Simulation summary

In the lab, O2Si (low quartz (α), P3121) shows a formation enthalpy of -910.7 kJ/mol (298 K). Calculations on fluorite-type O2Si with HSE06 yield an enthalpy of formation of -1.55 eV atom⁻¹.
Calculations on orthorhombic Cu2S2TeTi (space group Imm2) with mBEEF (remark: doubtful: it includes the strain energy of another functional's geometry) yield an enthalpy of formation of -0.59 eV atom⁻¹.
With r²SCAN, we obtain for orthorhombic CdCu2O4Sn (space group Imm2) (remark: not the ground state) an enthalpy of formation of -0.86 eV atom⁻¹.
Calculations on MgZnSe2 (space group P4/mmm) with HSE06 (remark: doubtful: it includes the strain energy of another functional's geometry) yield an enthalpy of formation of -0.96 eV atom⁻¹.
With SevenNet-0 (machine-learned potential), we obtain for orthorhombic O4SnSr2 (space group Cmce) an enthalpy of formation of -2.43 eV atom⁻¹.
Calculations on rhombohedral Fe3SSe3 (space group R-3m) with HSE06 (remark: doubtful) yield an enthalpy of formation of -0.43 eV atom⁻¹.
With MACE-MPA-0 (machine-learned potential), we obtain for Zr3Co3Zn2Hg (space group Amm2) (Pm order with 50% unlike pairs) an enthalpy of formation of -0.27 eV atom⁻¹.
With SOGGA11, we obtain for MnIrCoSn (space group F-43m) an enthalpy of formation of -0.25 eV atom⁻¹.
Calculations on Au2In2Sn (space group P-3m1) with rMS-RPBEl yield an enthalpy of formation of -0.19 eV atom⁻¹.
Calculations on rhombohedral Ni2Sn2TaY (space group R3m) with MACE-MPA-0 (machine-learned potential) yield an enthalpy of formation of -0.41 eV atom⁻¹.
Calculations on Sn2Ge3SSe4 (space group R3m) with PBEsol yield an enthalpy of formation of -0.32 eV atom⁻¹.
With PBEsol, we obtain for rhombohedral LuNdO2 (space group R-3m) an enthalpy of formation of -3.02 eV atom⁻¹.
With TM, we obtain for Mo4Cr3WMn4Si4 (space group P-43m) (remark: doubtful: it includes the strain energy of another functional's geometry) an enthalpy of formation of -0.18 eV atom⁻¹.
Calculations on PtCoCu2Al6 (space group P3m1) with MACE-MPA-0 (machine-learned potential) yield an enthalpy of formation of -0.50 eV atom⁻¹.
With rVV10, we obtain for tetragonal Ir4Pt5 (space group I4/mmm) (remark: doubtful: it includes the strain energy of another functional's geometry) an enthalpy of formation of 0.17 eV atom⁻¹.
Calculations on hexagonal KNaPRb (space group P63mc) with PET-MAD-S 1.6 (machine-learned potential) yield an enthalpy of formation of -0.38 eV atom⁻¹.
With r²SCAN, we obtain for tetragonal HgSc4Zr (space group P4/mmm) an enthalpy of formation of -0.14 eV atom⁻¹.
With PBEsol, we obtain for ScAl4N5 (space group Immm) an enthalpy of formation of -1.47 eV atom⁻¹.
With SG4, we obtain for rhombohedral AlInSe3 (space group R3m) (remark: doubtful: it includes the strain energy of another functional's geometry) an enthalpy of formation of -0.61 eV atom⁻¹.
Calculations on orthorhombic Cd3STe2 (space group Imm2) with r²SCAN yield an enthalpy of formation of -0.62 eV atom⁻¹.
With PBEsol, we obtain for rhombohedral Co4Cu3Ni (space group R-3m) an enthalpy of formation of 0.13 eV atom⁻¹.
Calculations on monoclinic MgO7Si2Zr (space group C2) with vdW-DF (remark: doubtful: it includes the strain energy of another functional's geometry) yield an enthalpy of formation of -3.05 eV atom⁻¹.
Calculations on orthorhombic Cd3S4SeZn2 (space group Imm2) with r²SCAN yield an enthalpy of formation of -0.64 eV atom⁻¹.
Calculations on monoclinic HgMg2Se2Te (space group Cm) with r²SCAN yield an enthalpy of formation of -0.94 eV atom⁻¹.
With PBEsol, we obtain for rhombohedral AsGa4P6Sb3 (space group R3m) an enthalpy of formation of 0.00 eV atom⁻¹.
Calculations on V2Sb (space group I4/mmm) with PBEsol yield an enthalpy of formation of -0.09 eV atom⁻¹.
Calculations on hexagonal TeZr (space group P-6m2) with MACE-MPA-0 (machine-learned potential) yield an enthalpy of formation of -0.88 eV atom⁻¹.
Calculations on orthorhombic BaCuLuTe3 (space group Cmcm) with r²SCAN yield an enthalpy of formation of -1.43 eV atom⁻¹.
Calculations on Ca3Fe2O5I2 (space group I4/mmm) with PBEsol (remark: doubtful) yield an enthalpy of formation of -2.03 eV atom⁻¹.
Calculations on rhombohedral Ge5Pb3 (space group R3m) with r²SCAN yield an enthalpy of formation of 0.19 eV atom⁻¹.
Calculations on BaCu2Si (space group R3m) with MACE-MPA-0 (machine-learned potential) yield an enthalpy of formation of -0.22 eV atom⁻¹.
Calculations on monoclinic O4TaTi (space group P2/c) with HSE06 (remark: doubtful: it includes the strain energy of another functional's geometry) yield an enthalpy of formation of -3.04 eV atom⁻¹.